First-principles data

* reaction Mo((CH3)3CN)2(N(CH3)2)2(g) + 8 O3(g) → Mo(s) + 12 CO2(g) + 15 H2(g) + 2 N2(g): RPBE//rev-vdW-DF2 (remark: this method missed its lab check, putting depositions too far uphill) electronic reaction energy -54.04 eV, reaction free energy with each gas at 1 bar (200 °C) -68.67 eV, reaction free energy with each gas at 1 bar (300 °C) -71.16 eV, reaction free energy with each gas at 1 bar (400 °C) -73.68 eV
* overall reaction W(CO)6(g) + 12 H2(g) → W(s) + 3 C2H4(g) + 6 H2O(g): optB88-vdW//rev-vdW-DF2 (remark: this method missed its lab check, putting depositions too far uphill) electronic reaction energy -3.88 eV, reaction free energy with each gas at 1 bar (200 °C) -0.12 eV, reaction free energy with each gas at 1 bar (300 °C) 0.24 eV, reaction free energy with each gas at 1 bar (400 °C) 0.65 eV
* the reaction Zr(N(CH3)2)4(g) + 2 SiH3N(CH3)2(g) → ZrSi2(s) + 6 CH3NCH2(g) + 6 H2(g): rev-vdW-DF2 (remark: this method missed its lab check, putting depositions too far uphill) electronic reaction energy 7.08 eV, reaction free energy with each gas at 1 bar (200 °C) 0.39 eV, reaction free energy with each gas at 1 bar (300 °C) -0.77 eV, reaction free energy with each gas at 1 bar (400 °C) -1.94 eV
* reaction Co(acac)2(g) + 9/5 SiH4(g) → Co(s) + 9/5 SiH3OC(CH3)(CHC(CH3)(O))(g) + 1/5 CO2(g) + 4/5 CH4(g), acac: acetylacetonate: rev-vdW-DF2 (remark: this method missed its lab check, putting depositions too far uphill) electronic reaction energy -1.72 eV, reaction free energy with each gas at 1 bar (200 °C) -1.75 eV, reaction free energy with each gas at 1 bar (300 °C) -1.79 eV, reaction free energy with each gas at 1 bar (400 °C) -1.82 eV
* the reaction 5 Ni(CH2CHCH2)Cp(g) + 8 AlCl3(g) + 29/2 H2(g) → Ni5Al3(s) + 5 AlCp(g) + 5 C2H2(g) + 5 CH4(g) + 24 HCl(g): rev-vdW-DF2 (remark: this method missed its lab check, putting depositions too far uphill) electronic reaction energy 26.56 eV, reaction free energy with each gas at 1 bar (200 °C) 18.20 eV, reaction free energy with each gas at 1 bar (300 °C) 16.46 eV, reaction free energy with each gas at 1 bar (400 °C) 14.76 eV
* reaction 1/2 [RhCl(CO)2]2(g) + 1/6 SiH4(g) → Rh(s) + 1/6 SiCl2(g) + 2 CO(g) + 2/3 HCl(g): optB88-vdW//rev-vdW-DF2 (remark: this method missed its lab check, putting depositions too far uphill) electronic reaction energy 1.65 eV, reaction free energy with each gas at 1 bar (200 °C) 0.07 eV, reaction free energy with each gas at 1 bar (300 °C) -0.23 eV, reaction free energy with each gas at 1 bar (400 °C) -0.53 eV
* the reaction Ru(acac)3(g) + 2 CH3OH(g) → Ru(s) + Hacac(g) + 9/2 CH3CHO(g) + 3/2 CH2CO(g), Hacac: acetylacetone (enol), acac: acetylacetonate: r2SCAN+rVV10//rev-vdW-DF2 (remark: this method missed its lab check, putting depositions too far uphill) electronic reaction energy 3.90 eV, reaction free energy with each gas at 1 bar (200 °C) -0.08 eV, reaction free energy with each gas at 1 bar (300 °C) -0.80 eV, reaction free energy with each gas at 1 bar (400 °C) -1.51 eV
* reaction 5 TiCpCl3(g) + 21 SiH3Cl(g) → Ti5Si3(s) + 5 CpH(g) + 18 SiH2Cl2(g) + 11 H2(g): optB88-vdW//rev-vdW-DF2 (remark: this method missed its lab check, putting depositions too far uphill) electronic reaction energy 5.99 eV, reaction free energy with each gas at 1 bar (200 °C) 1.59 eV, reaction free energy with each gas at 1 bar (300 °C) 0.71 eV, reaction free energy with each gas at 1 bar (400 °C) -0.16 eV
* reaction TiCpCl3(g) + 2 (CH3)3CNH2(g) → TiN(s) + CpH(g) + CH3C(CH2)CH3(g) + CH3C(CH3)NH(g) + CH3(g) + 3 HCl(g): optB88-vdW//rev-vdW-DF2 (remark: this method missed its lab check, putting depositions too far uphill) electronic reaction energy 5.55 eV, reaction free energy with each gas at 1 bar (200 °C) 2.03 eV, reaction free energy with each gas at 1 bar (300 °C) 1.43 eV, reaction free energy with each gas at 1 bar (400 °C) 0.84 eV
* reaction Ti(N(CH3)2)2Cl2(g) + 2 Al(CH3)3(g) + 3/2 H2(g) → TiAl(s) + Al(CH3)Cl2(g) + 2 CH3NCH2(g) + 5 CH4(g): RPBE//rev-vdW-DF2 (remark: this method missed its lab check, putting depositions too far uphill) electronic reaction energy -0.84 eV, reaction free energy with each gas at 1 bar (200 °C) -2.56 eV, reaction free energy with each gas at 1 bar (300 °C) -2.93 eV, reaction free energy with each gas at 1 bar (400 °C) -3.29 eV
* deposition of solid MoSi2 by MoO2Cl2(g) + Si2Cl6(g) + 6 H2(g) → MoSi2(s) + 8 HCl(g) + 2 H2O(g): r2SCAN+rVV10//rev-vdW-DF2 (remark: this method missed its lab check, putting depositions too far uphill) electronic reaction energy 3.40 eV, reaction free energy with each gas at 1 bar (200 °C) 2.20 eV, reaction free energy with each gas at 1 bar (300 °C) 1.89 eV, reaction free energy with each gas at 1 bar (400 °C) 1.58 eV
* the reaction Cu(P(CH3)3)Cp(g) + 1/2 N2H4(g) → Cu(s) + CpH(g) + P(CH3)3(g) + 1/2 NHNH(g): r2SCAN+rVV10//rev-vdW-DF2 (remark: this method missed its lab check, putting depositions too far uphill) electronic reaction energy 0.45 eV, reaction free energy with each gas at 1 bar (200 °C) -0.30 eV, reaction free energy with each gas at 1 bar (300 °C) -0.43 eV, reaction free energy with each gas at 1 bar (400 °C) -0.56 eV
* reaction Ni(dmap)2(g) + 2 Al(C2H5)3(g) → Ni(s) + 2 Al(C2H5)2(dmap)(g) + 2 C2H4(g) + H2(g), dmap: 1-dimethylamino-2-propoxide: RPBE//rev-vdW-DF2 (remark: this method missed its lab check, putting depositions too far uphill) electronic reaction energy -2.09 eV, reaction free energy with each gas at 1 bar (200 °C) -3.42 eV, reaction free energy with each gas at 1 bar (300 °C) -3.65 eV, reaction free energy with each gas at 1 bar (400 °C) -3.88 eV
* the reaction Pt(CH3)2(CO)2(g) + 7/2 O2(g) → Pt(s) + 2 CO2(g) + 2 CO(g) + 3 H2O(g): rev-vdW-DF2 (remark: this method missed its lab check, putting depositions too far uphill) electronic reaction energy -13.79 eV, reaction free energy with each gas at 1 bar (200 °C) -15.18 eV, reaction free energy with each gas at 1 bar (300 °C) -15.47 eV, reaction free energy with each gas at 1 bar (400 °C) -15.76 eV
* the reaction 10 TiF4(g) + 12 SiHCl3(g) → TiSi2(s) + 9 TiCl4(g) + 10 SiF4(g) + 6 H2(g): optB88-vdW//rev-vdW-DF2 (remark: this method missed its lab check, putting depositions too far uphill) electronic reaction energy -11.05 eV, reaction free energy with each gas at 1 bar (200 °C) -11.31 eV, reaction free energy with each gas at 1 bar (300 °C) -11.35 eV, reaction free energy with each gas at 1 bar (400 °C) -11.42 eV
* the reaction Mo5Si3(s) + MoBr4(g) → 2 Mo3Si(s) + SiBr4(g): r2SCAN+rVV10//rev-vdW-DF2 (remark: this method missed its lab check, putting depositions too far uphill) electronic reaction energy -1.17 eV, reaction free energy with each gas at 1 bar (200 °C) -0.96 eV, reaction free energy with each gas at 1 bar (300 °C) -0.91 eV, reaction free energy with each gas at 1 bar (400 °C) -0.87 eV
* reaction 19/13 ZrAl3(s) + ZrCpCl3(g) → 11/13 Al4C3(s) + AlCl3(s) + 32/13 ZrC(s) + 5/2 H2(g): r2SCAN+rVV10//rev-vdW-DF2 (remark: this method missed its lab check, putting depositions too far uphill) electronic reaction energy -2.83 eV, reaction free energy with each gas at 1 bar (200 °C) -3.67 eV, reaction free energy with each gas at 1 bar (300 °C) -3.71 eV, reaction free energy with each gas at 1 bar (400 °C) -3.77 eV
* reaction CoH(PF3)4(g) + 2 SiCl4(g) + 7/2 H2(g) → CoSi2(s) + 4 PF3(g) + 8 HCl(g): rev-vdW-DF2 (remark: this method missed its lab check, putting depositions too far uphill) electronic reaction energy 6.61 eV, reaction free energy with each gas at 1 bar (200 °C) 2.12 eV, reaction free energy with each gas at 1 bar (300 °C) 1.25 eV, reaction free energy with each gas at 1 bar (400 °C) 0.38 eV
* the reaction 3 MoO2Br2(g) + 7 SiCl4(g) + 11 H2(g) → Mo3Si(s) + 6 SiBrCl3(g) + 10 HCl(g) + 6 H2O(g): rev-vdW-DF2 (remark: this method missed its lab check, putting depositions too far uphill) electronic reaction energy 3.90 eV, reaction free energy with each gas at 1 bar (200 °C) 3.41 eV, reaction free energy with each gas at 1 bar (300 °C) 3.08 eV, reaction free energy with each gas at 1 bar (400 °C) 2.76 eV
* reaction IrCp(CO)2(g) + 15/7 AlH(CH3)2(g) → IrAl(s) + 8/7 AlCp(g) + 2 CO(g) + 25/7 CH4(g): rev-vdW-DF2 (remark: this method missed its lab check, putting depositions too far uphill) electronic reaction energy -2.84 eV, reaction free energy with each gas at 1 bar (200 °C) -4.34 eV, reaction free energy with each gas at 1 bar (300 °C) -4.67 eV, reaction free energy with each gas at 1 bar (400 °C) -4.98 eV
* the reaction Co(iPr-amd)2(g) + SiH3CH3(g) → CoSi(s) + 4 CH3CCH(g) + 2 CH3CN(g) + 1/2 C2H4(g) + 8 H2(g) + N2(g), iPr-amd: N,N'-diisopropylacetamidinate: RPBE//rev-vdW-DF2 (remark: this method missed its lab check, putting depositions too far uphill) electronic reaction energy 9.80 eV, reaction free energy with each gas at 1 bar (200 °C) -1.69 eV, reaction free energy with each gas at 1 bar (300 °C) -3.66 eV, reaction free energy with each gas at 1 bar (400 °C) -5.63 eV
* reaction Cu(hfac)2(g) + 3 AlH3(N(CH3)3)(g) → CuAl(s) + 2 AlH2(hfac)(g) + 3 N(CH3)3(g) + 5/2 H2(g), hfac: hexafluoroacetylacetonate: RPBE//rev-vdW-DF2 (remark: this method missed its lab check, putting depositions too far uphill) electronic reaction energy -3.68 eV, reaction free energy with each gas at 1 bar (200 °C) -6.09 eV, reaction free energy with each gas at 1 bar (300 °C) -6.55 eV, reaction free energy with each gas at 1 bar (400 °C) -7.01 eV
* gas-to-solid reaction forming one ScSi(s) from ScI3(g) and 5/6 Si3H8(g), with 3/2 SiI2(g) and 10/3 H2(g) as by-products: optB88-vdW//rev-vdW-DF2 (remark: this method missed its lab check, putting depositions too far uphill) electronic reaction energy 2.03 eV, reaction free energy with each gas at 1 bar (200 °C) 0.37 eV, reaction free energy with each gas at 1 bar (300 °C) 0.06 eV, reaction free energy with each gas at 1 bar (400 °C) -0.25 eV
* reaction Ti(N(CH3)2)4(g) + SiH3CH3(g) → TiSi(s) + 4 CH3NCH2(g) + 3 H2(g) + CH4(g): optB88-vdW//rev-vdW-DF2 (remark: this method missed its lab check, putting depositions too far uphill) electronic reaction energy 4.90 eV, reaction free energy with each gas at 1 bar (200 °C) 0.45 eV, reaction free energy with each gas at 1 bar (300 °C) -0.34 eV, reaction free energy with each gas at 1 bar (400 °C) -1.14 eV
* reaction Zr(N(CH3)2)4(g) + 3/2 [AlI3]2(g) + 5/2 H2(g) → ZrAl3(s) + 4 CH3NCH2(g) + 9 HI(g): rev-vdW-DF2 (remark: this method missed its lab check, putting depositions too far uphill) electronic reaction energy 14.22 eV, reaction free energy with each gas at 1 bar (200 °C) 7.84 eV, reaction free energy with each gas at 1 bar (300 °C) 6.71 eV, reaction free energy with each gas at 1 bar (400 °C) 5.58 eV
* reaction Ti(CH3)Cl3(g) → 1/4 TiC(s) + 3/4 TiCl4(g) + 3/4 CH4(g): rev-vdW-DF2 (remark: this method missed its lab check, putting depositions too far uphill) electronic reaction energy -0.89 eV, reaction free energy with each gas at 1 bar (200 °C) -1.03 eV, reaction free energy with each gas at 1 bar (300 °C) -1.05 eV, reaction free energy with each gas at 1 bar (400 °C) -1.08 eV
* reaction Ni(EtCp)2(g) + 1/2 Si2H6(g) → NiSi(s) + 2 cyclo[C(CHCH3)CHCHCHCH](g) + 5/2 H2(g): RPBE//rev-vdW-DF2 (remark: this method missed its lab check, putting depositions too far uphill) electronic reaction energy 0.06 eV, reaction free energy with each gas at 1 bar (200 °C) -2.12 eV, reaction free energy with each gas at 1 bar (300 °C) -2.50 eV, reaction free energy with each gas at 1 bar (400 °C) -2.89 eV
* the reaction Ni(CH2CHCH2)Cp(g) + 3/2 Si2H6(g) → NiSi2(s) + CpH(g) + SiH3CH2CHCH2(g) + 5/2 H2(g): optB88-vdW//rev-vdW-DF2 (remark: this method missed its lab check, putting depositions too far uphill) electronic reaction energy -2.13 eV, reaction free energy with each gas at 1 bar (200 °C) -3.18 eV, reaction free energy with each gas at 1 bar (300 °C) -3.39 eV, reaction free energy with each gas at 1 bar (400 °C) -3.60 eV
* reaction Ti(CH3CH(CH3)O)4(g) + 3 [Al(CH3)2Cl]2(g) → Al3Ti(s) + 3 Al(CH3)Cl2(g) + 4 CH3CHCH2(g) + 5/3 CH3CCH(g) + 4 CO(g) + 73/6 H2(g): rev-vdW-DF2 (remark: this method missed its lab check, putting depositions too far uphill) electronic reaction energy 22.92 eV, reaction free energy with each gas at 1 bar (200 °C) 6.60 eV, reaction free energy with each gas at 1 bar (300 °C) 3.81 eV, reaction free energy with each gas at 1 bar (400 °C) 1.02 eV
* the reaction 5 MoOCl4(g) + 32 SiHCl3(g) → Mo5Si3(s) + 29 SiCl4(g) + 11 H2(g) + 5 H2O(g): RPBE//rev-vdW-DF2 (remark: this method missed its lab check, putting depositions too far uphill) electronic reaction energy -10.92 eV, reaction free energy with each gas at 1 bar (200 °C) -12.45 eV, reaction free energy with each gas at 1 bar (300 °C) -12.81 eV, reaction free energy with each gas at 1 bar (400 °C) -13.17 eV
* reaction 3/2 [Al(N(CH3)2)3]2(g) + 2 Ni(CO)4(g) → Ni2Al3(s) + 9 CH3NCH2(g) + 8 CO(g) + 9/2 H2(g): r2SCAN+rVV10//rev-vdW-DF2 (remark: this method missed its lab check, putting depositions too far uphill) electronic reaction energy 20.20 eV, reaction free energy with each gas at 1 bar (200 °C) 5.28 eV, reaction free energy with each gas at 1 bar (300 °C) 2.61 eV, reaction free energy with each gas at 1 bar (400 °C) -0.06 eV
* reaction 2 Pt(s) + SiH4(g) → Pt2Si(s) + 2 H2(g): RPBE//rev-vdW-DF2 (remark: not checked against measurements) electronic reaction energy -2.13 eV, reaction free energy with each gas at 1 bar (200 °C) -2.63 eV, reaction free energy with each gas at 1 bar (300 °C) -2.72 eV, reaction free energy with each gas at 1 bar (400 °C) -2.82 eV